Computed values

Calculations on N diffusion in bulk hcp Ti with r²SCAN (remark: this method missed its lab check) yield an energy of substitutional N above the most favourable N configuration there of 2.90 eV and an energy difference between interstitial N and the most stable state of N there of 0.00 eV. With r²SCAN, we obtain for N migration along the Σ5 (210)[001] symmetric tilt grain boundary in fcc Cu (remark: this method missed its lab check) an energy of substitutional N above the most favourable N configuration there of 0.42 eV and an energy difference between interstitial N and the most stable state of N there of 0.00 eV. With r²SCAN, we obtain for N transport along the Σ9 (221) symmetric [1-10]-tilt grain boundary in face-centered cubic Ir (remark: this method missed its lab check) an energy of substitutional N above the most favourable N configuration there of 0.35 eV and an energy difference between interstitial N and the most stable state of N there of 0.00 eV.